GaNi3B (space group P63/mmc, No. 194)
functional: DFT-r2SCAN
mean Bader charge on nickel atoms: -0.08 e
mean Bader charge on gallium atoms: 0.38 e
mean Bader charge on boron atoms: -0.14 e

TcK2OCl5 (space group Pnma, No. 62)
functional: r²SCAN+rVV10
mean Bader charge on potassium atoms: 0.87 e
mean Bader charge on technetium atoms: 1.91 e
mean Bader charge on oxygen atoms: -0.60 e
mean Bader charge on chlorine atoms: -0.61 e

CsCuHfTeSe2 (space group P21/m)
functional: r²SCAN+rVV10
mean Bader charge on cesium atoms: 0.78 e
mean Bader charge on copper atoms: 0.30 e
mean Bader charge on hafnium atoms: 2.00 e
mean Bader charge on tellurium atoms: -0.93 e
mean Bader charge on selenium atoms: -1.07 e

Mg5EuAs4 (space group P-3m1, No. 164)
functional: DFT-r2SCAN
mean Bader charge on europium atoms: 1.38 e
mean Bader charge on magnesium atoms: 1.61 e
mean Bader charge on arsenic atoms: -2.35 e

BaPt3Ga2 (space group P6/mmm)
functional: DFT-r2SCAN
mean Bader charge on barium atoms: 1.32 e
mean Bader charge on platinum atoms: -0.84 e
mean Bader charge on gallium atoms: 0.59 e

Al4NiSc5 (space group P4/mmm, No. 123)
functional: DFT-r2SCAN
mean Bader charge on scandium atoms: 1.33 e
mean Bader charge on nickel atoms: -1.66 e
mean Bader charge on aluminum atoms: -1.25 e

Ti13Si3 (space group Pmm2)
functional: DFT-r2SCAN
mean Bader charge on titanium atoms: 0.45 e
mean Bader charge on silicon atoms: -1.97 e

NbRhSi (space group Pnma)
functional: DFT-r2SCAN
mean Bader charge on niobium atoms: 1.24 e
mean Bader charge on rhodium atoms: -1.14 e
mean Bader charge on silicon atoms: -0.10 e

Re3Te4Cl (space group P-1)
functional: r²SCAN+rVV10
mean Bader charge on rhenium atoms: 0.40 e
mean Bader charge on tellurium atoms: -0.15 e
mean Bader charge on chlorine atoms: -0.60 e

In3Cu8Hf (space group R3m, No. 160)
functional: DFT-r2SCAN
mean Bader charge on hafnium atoms: 1.58 e
mean Bader charge on copper atoms: -0.29 e
mean Bader charge on indium atoms: 0.25 e

Mg8RhBi2 (space group C2/m)
functional: DFT-r2SCAN
mean Bader charge on magnesium atoms: 1.35 e
mean Bader charge on rhodium atoms: -5.91 e
mean Bader charge on bismuth atoms: -2.43 e

CH4CsN3 (cesium guanidinate) (space group Pnma, No. 62)
functional: r²SCAN+rVV10
mean Bader charge on cesium atoms: 0.84 e
mean Bader charge on carbon atoms: 1.58 e
mean Bader charge on nitrogen atoms: -1.35 e
mean Bader charge on hydrogen atoms: 0.40 e

AlIrFeTa (space group F-43m, No. 216)
functional: DFT-r2SCAN
mean Bader charge on tantalum atoms: 1.34 e
mean Bader charge on iron atoms: -0.44 e
mean Bader charge on iridium atoms: -2.79 e
mean Bader charge on aluminum atoms: 1.90 e

Zn3Cu2Zr (space group P6/mmm, No. 191)
functional: DFT-r2SCAN
mean Bader charge on zirconium atoms: 1.57 e
mean Bader charge on copper atoms: -0.52 e
mean Bader charge on zinc atoms: -0.18 e

RhCr2N (space group P-6m2, No. 187)
functional: DFT-r2SCAN
mean Bader charge on chromium atoms: 1.12 e
mean Bader charge on rhodium atoms: -0.74 e
mean Bader charge on nitrogen atoms: -1.49 e

Rh5HfCa2Si2 (space group P4/mbm, No. 127)
functional: DFT-r2SCAN
mean Bader charge on calcium atoms: 1.36 e
mean Bader charge on hafnium atoms: 1.62 e
mean Bader charge on rhodium atoms: -1.14 e
mean Bader charge on silicon atoms: 0.68 e

Ga5Pt2Sc5 (space group C2/m, No. 12)
functional: DFT-r2SCAN
mean Bader charge on scandium atoms: 1.51 e
mean Bader charge on platinum atoms: -1.87 e
mean Bader charge on gallium atoms: -0.76 e

Ir2BaSi2 (space group I4/mmm, No. 139)
functional: DFT-r2SCAN
mean Bader charge on barium atoms: 1.30 e
mean Bader charge on iridium atoms: -1.51 e
mean Bader charge on silicon atoms: 0.86 e

PtRh4V5 (space group P4/mmm, No. 123)
functional: DFT-r2SCAN
mean Bader charge on vanadium atoms: 1.05 e
mean Bader charge on rhodium atoms: -1.03 e
mean Bader charge on platinum atoms: -1.11 e

Al3Fe2Ba (space group Cmcm, No. 63)
functional: DFT-r2SCAN
mean Bader charge on barium atoms: 1.09 e
mean Bader charge on iron atoms: -1.24 e
mean Bader charge on aluminum atoms: 0.46 e

Pt6FeY (space group P4/mmm, No. 123)
functional: DFT-r2SCAN
mean Bader charge on yttrium atoms: 1.79 e
mean Bader charge on iron atoms: 1.07 e
mean Bader charge on platinum atoms: -0.48 e

icosahedral boron arsenide (B6As)
functional: DFT-r2SCAN
mean Bader charge on boron atoms: 0.04 e
mean Bader charge on arsenic atoms: -0.27 e

GaNiSrBa (space group R3m, No. 160)
functional: r²SCAN+rVV10
mean Bader charge on barium atoms: 0.85 e
mean Bader charge on strontium atoms: 0.83 e
mean Bader charge on nickel atoms: -0.96 e
mean Bader charge on gallium atoms: -0.71 e

Y2P4O13 (space group C2221, No. 20)
functional: DFT-r2SCAN
mean Bader charge on yttrium atoms: 2.38 e
mean Bader charge on phosphorus atoms: 3.90 e
mean Bader charge on oxygen atoms: -1.57 e